formula & symmetry & system & functional & remark & result \\
\hline
magnesium cadmium telluride Mg$_3$CdTe$_4$ & P$\bar{4}$3m & Zr$_{Cd}$, atomically ordered alloy & r2SCAN+rVV10 & - & Bader charge of the Zr atom (defect charge +2) 1.82 e; Bader charge of the Zr atom (defect charge +1) 1.59 e; Bader charge of the Zr atom (defect charge 0) 1.28 e \\
aqueous conversion of [Ru(C3H2O4)2(H2O)2]²⁻ (octahedral, singlet, ligand bound by 4 carboxyl O) to [Ru(C3H2O4)2(H2O)3]²⁻ (octahedral, singlet, ligand bound by 3 carboxyl O) & - & balanced by liquid water; ligand, in any protonation state: malonate & PBE0-D3(BJ)/SMD//B3LYP-D4 with no outer waters & not checked against measurements & standard Gibbs energy change at 25 °C 12.3 kJ/mol \\
α-Al$_2$O$_3$ & R$\bar{3}$c & (Ge$_{Al}$–La$_{Al}$) defect complex, lowest formation energy configuration for each q & DD-r2SCAN & its two charges lie on unlike sites or axes; not checked against measurements & transition level above valence band (+1/-1) 7.07 eV; pressure coefficient of the transition level's height above the valence band (+1/-1) 31 meV/GPa; pressure coefficient of the transition level's depth below the conduction band (+1/-1) 20 meV/GPa \\
the reaction N2O* → NO* + N* on Mo(110) precovered with 1.8 CH2CHCHCH2 per nm² & - & 1.12 nm² cell & r2SCAN+rVV10//rev-vdW-DF2 & the same calculation in rev-vdW-DF2 missed its lab check on clean surfaces' barriers; the layer has a lower arrangement that the search missed; the layer rearranges into a higher form than its reference, and a lower one may exist & energy of the transition state relative to the gas-phase reactant -2.62 eV \\
initially bare anatase TiO$_2$(001) surface at an adsorbed HCl coverage of 0.8 nm⁻² & - & periodic surface cell, 1.28 nm² in area & r2SCAN+rVV10 & a rebuilt layer, which a real surface needn't reach; the starting surface has a lower form & number of broken back bonds in the cell 1 \\
Ga-on-Si substitution near the Si$_3$N$_4$/polar Al$_{0.25}$Ga$_{0.75}$N interfaces & - & 2.8 Å into the amorphous Si3N4 from interface 2, the N face, (000-1), of Al0.25Ga0.75N against Si3N4, at a site bonded to 4 N & HSE & one site in one model; not converged with the cell's size; this method missed its lab check & effective correlation energy U (charge -1) 3.58 eV; effective correlation energy U (charge -2) -0.80 eV \\
non-polar orthorhombic (Pbcn) HfO2 with Ti on 6.25% of the cation sites & - & clamped to the polar phase's (001) plane at 0% biaxial strain, in its own lowest orientation, one quasi-random Hf30Ti2O64 cell & DFT-LDA & not checked against measurements & energy relative to the polar Pca21 film 117.8 meV per formula unit \\
HfSiO4 & I41/amd & F on O's site next to Ti on Hf's site, charge -1, spin 1, about Cs symmetry, nucleus: O with 1 Si at 1.61 Å, 1 Hf at 2.13 Å and 1 Ti at 2.26 Å, 2.26 Å from the atom with the most spin & r2SCAN on HSE06 geometries & - & quadrupole coupling eQVzz/h of ¹⁷O -2.88 MHz; net spin on the atom (in its Voronoi cell) 0.028 electrons \\
Al-Sc compound Al$_3$Sc & Pm$\bar{3}$m & randomly distributed Ti_Sc substitutional defects, 48% of Sc sites, equivalent to 12.0 per 100 total lattice sites & GGA-PBEsol & - & density of states at the Fermi level 0.36 states/(eV atom) \\
InGaZnO$_4$ (amorphous, low density, 4.75 g/cm³) & - & O atom (neighbours Ga at 1.79 Å (which has 4 O), Ga at 1.85 Å (4 O), In at 2.08 Å (6 O)), pristine, quenched model 7, 1 eV broadening, energies calibrated against the measured ZnO peak & r2SCAN with half a core hole & such values missed their lab check; a learned potential made the glass & onset of the O K-edge absorption (where the cross-section reaches 0.25 Mb) 533.03 eV; centroid of the O K-edge absorption (over 528 to 548 eV) 539.66 eV; peak energy of the O K-edge absorption (1st of 2 peaks) 539.0 eV; peak energy of the O K-edge absorption (2nd of 2 peaks) 543.3 eV \\
magnesium and titanium co-doped AlN, hexagonal BN-like polymorph with planarity enforced, 16.7% and 16.7% of cation sites respectively & - & epitaxial constraint: wurtzite-phase (0001), biaxial strain +1%, single quasirandom configuration, Al$_{32}$Mg$_8$Ti$_8$N$_{48}$ & r2SCAN+rVV10 & not checked against measurements & energy relative to the wurtzite film 185.0 meV per formula unit \\
monoclinic HfO$_2$ & P2$_1$/c & (Ba$_{Hf}$–Va$_{O}$) defect complex, charge -3, spin 1/2, on the O site with 3 Hf at a mean 2.08 Å, about C1 symmetry, nucleus: Hf with 7 O at 2.11 to 2.24 Å, 3.23 Å from the atom with the most spin & DD-PBE0 on HSE06 geometries & hardly checked against measurements for such a metal; the orbital term is left out, and may be large; the isotropic part lacks core polarization & isotropic ¹⁷⁷Hf hyperfine coupling a -10.3 MHz; axial ¹⁷⁷Hf hyperfine coupling b (A∥ = a + 2b) 4.53 MHz \\